Calculated properties

Compound, Symmetry, Case, Method, Remark, Result
cubic Mo, Im-3m, "boron interstitial migration, p(B2H6) = p(H2) = 1 bar, assuming a dilute solution and no compound formation", PBEsol + harmonic transition-state theory on rescaled r²SCAN geometries and vibrations, the same calculation in r2SCAN missed its lab check on diffusivities, log10 permeability in atoms/(m·s) at 100 °C -9.7; log10 permeability in atoms/(m·s) at 400 °C 7.0
a-InGaZnO4 (cooling rate 270 K/ps), -, "In atom (bonded to 6 O; to 5 O without the defect; 3.95 Å from the defect) at interstitial H (charge -1; as H on metal; nearest metals Ga at 1.6 Å, Zn at 2.3 Å, Zn at 2.5 Å, In at 3.1 Å and Ga at 3.1 Å)", r2SCAN meta-GGA, "not checked against measurements; a learned potential made the glass; usually not the lowest form at this charge; without the cell's charged background, about 0.2 eV higher per unit of positive charge; with the core hole its sign may differ", initial-state contribution to the In 1s binding energy shift from the average over In atoms in the defect-free film -0.18 eV; initial-state chemical shift of the In 1s XPS binding energy from the same atom's defect-free value -0.11 eV
dissociative electron capture by Te(CF3)Cl in the gas phase giving TeCl + CF3⁻, -, -, B2GP-PLYP-D3(BJ)//ωB97X-D3(BJ), not checked against measurements, minimum energy thermochemically required for the reaction at 0 K 0.33 eV
"slab model of the orthorhombic Pca21 HfO2 (011) surface (free-standing, 8 cation layers)", -, "polar axis [001], HF-covered surfaces (1 HF/37 Å² each)", r²SCAN+rVV10, not checked against measurements; it may have no barrier to the lower form; only metastable, interlayer relaxation between cation layers 1 and 2 relative to the bulk (numbered from the positive polar surface) -17.4 %; interlayer relaxation between cation layers 2 and 3 relative to the bulk (numbered from the positive polar surface) 10.0 %; interlayer relaxation between cation layers 3 and 4 relative to the bulk (numbered from the positive polar surface) -2.9 %; interlayer relaxation between cation layers 4 and 5 relative to the bulk (numbered from the positive polar surface) 4.9 %; interlayer relaxation between cation layers 5 and 6 relative to the bulk (numbered from the positive polar surface) -4.2 %; interlayer relaxation between cation layers 6 and 7 relative to the bulk (numbered from the positive polar surface) 7.2 %
bare platinum (111) facet, -, "etch step HF(g) → F (on 1 Pt) + H (on 1 Pt) (HF breaking its H-F bond), surface area of 1.07 nm² per cell", r²SCAN+rVV10, its electronic state is in doubt, "r(F-H) at the TS, bond broken 1.44 Å; minimum possible magnitude of the TS imaginary frequency 581 cm^-1"
"hydroxylated α-cristobalite SiO2(101) (single silanols, 4.9 OH/nm²)", -, "band of the Si-O stretch of O bonded to Ga and Si (one mode per cell) at the reacting site after the step O-H* + GaMe3 → O-GaMe2* + CH4, in-plane cell area of 1.6 nm²", r²SCAN+rVV10, not checked against measurements; the product may have lower forms, IR intensity per cell with the field normal to the surface 190 km/mol
In2O3 in the amorphous phase, -, "In atom (bonded to 6 O; 3.44 Å from the defect) at interstitial H (charge -1; as H on metal; nearest metals In at 1.9 Å, In at 1.9 Å, In at 2.7 Å, In at 2.7 Å and In at 3.4 Å)", HSE06 on r²SCAN geometries, "such values missed their lab check, which had only other elements; a learned potential made the glass; usually not the lowest form at this charge; includes a lasting rearrangement of the glass", ¹¹⁵In nuclear quadrupole coupling constant (C_Q) -151 MHz
hydrogenated a-SiCN containing 39 atom % H (Si36N22C28H54 supercell), -, "reaction Si-N + HCl → Si-Cl + H-N of one molecule with one Si-N bond, at one 1.79 Å bond picked for a low product and as typical, with the attacked Si bonded to 4 N, and the leaving N to 3 Si at angles of 112° and 127° to the bond", rev-vdW-DF2 on r²SCAN+rVV10 geometries, not checked against measurements; the glass is a bond-switching model, energy of the molecular precursor state relative to the gas-phase molecule plus the empty glass -0.33 eV
Si–O bond cleavage in Si(OH)2F-OSiH3 (a cluster model of SiO2) by OH⁻ in aqueous solution, -, "1 further explicit water, etchant at 1 mol/L, associative path", DLPNO-CCSD(T)/CBS//B3LYP-D4 plus ωB97M-V/SMD solvation, "this method missed its lab check; with so few waters the separated reactants lie too high, so the etchant seems too reactive", "Gibbs free energy of association of the separated reactants into the reactant complex at 25 °C -42.9 kJ mol⁻¹; Gibbs energy of activation for TS1 measured from the separated reactants (Si-O formation and H transfer, 25 °C) 9.7 kJ mol⁻¹; ΔGIM relative to the sum of the isolated reactants (adduct intermediate, T = 25 °C) -53.9 kJ mol⁻¹; ΔG_TS2 relative to the free reactants (Si-O breaking, T = 25 °C) -15.9 kJ mol⁻¹; ΔG(separated reactants → product complex) at 25 °C -37.7 kJ mol⁻¹"
clean (0001) surface of ruthenium, -, "bis(ethylcyclopentadienyl)ruthenium adsorbed on a full inhibitor layer of pivalic acid (bound by tBuCOOH → C5H9O2* + ½ H2; 3.8 per nm²), A = 1.57 nm² per cell", transition-state theory on r²SCAN+rVV10, not checked against measurements; with estimated vibrations, Arrhenius desorption activation energy of the intact molecule at 250 °C 0.56 eV; log10 of the pre-exponential factor for molecular desorption in s⁻¹ at 250 °C 18.2; decadic logarithm of the molecular desorption rate constant in s⁻¹ at 150 °C 11.5; decadic logarithm of the molecular desorption rate constant in s⁻¹ at 250 °C 12.9
H2S adsorbed on amorphous Si3N4 with 4.3 F and 4.3 NH per nm², -, "coverage 0.86 per nm², intact", r²SCAN+rVV10, "one small patch, and a learned potential made the glass; the surface is metastable, as it has a lower form", shortest donor-H-to-acceptor distance in S-H···N hydrogen bonds from the adsorbate 2.27 Å; maximum adsorption-induced S–H bond length change 0.012 Å
a 4-atom Rh cluster on Cu(111), -, unreacted with the surface, RPBE, the same calculation in r2SCAN+rVV10 missed its lab check, energy of the heaped or upright form less the flat-lying form 1.12 eV
Si(111) with a full monolayer of H in on-top sites, -, "band of the symmetric C-H stretch of CH3 bonded to Si (3 modes per cell) at the reacting site after the step Si-H* + SiMe3(NMe2) → Si-SiMe3* + HNMe2, in-plane cell area of 1.2 nm²", DFT (PBEsol), the product may have lower forms, intensity-weighted mean harmonic frequency 2941 cm^-1
a-Al2O3 functionalized with OH at 7.2 groups/nm², -, "Cl atom (bonded to Si; one of 2 alike) of intact adsorbed SiHCl3, at a coverage of 0.90/nm²", HSE06 ΔSCF on r²SCAN+rVV10 geometries, "not checked against measurements; one small patch, and a learned potential made the glass; the surface is metastable, as it has a lower form; at best metastable, as a reacted form is lower; a bond of the surface opens", ΔEB(Cl 2p3/2) relative to Si-bonded Cl in SiHCl3 gas -1.76 eV
gaseous CH2=CHCN⁻, -, "doublet, anion of: acrylonitrile", ωB97X-D3(BJ), more diffuse functions might bind the anion more; the ion is at best metastable, q_Hirshfeld(CH2 group) -0.32 e; q_Hirshfeld(CH group) -0.21 e; partial charge (Hirshfeld) of the C not bound to any H -0.04 e; net Hirshfeld charge on the N atom -0.44 e; Hirshfeld spin population on the CH2 group 0.52; Hirshfeld spin population on the CH group 0.23
gas-phase reaction GaCl2(NEt2) → GaCl2 + NEt2, -, -, PBE0-D3(BJ), -, Ga-N internuclear distance to the outgoing ligand in the undissociated reactant 1.786 Å; total Wiberg-Mayer bond order to the leaving ligand 1.01; relaxed force constant of the breaking bond 414 N/m; net Bader charge on the leaving group in the reactant -0.45 e; electronic dissociation energy to unrelaxed fragments 322 kJ mol⁻¹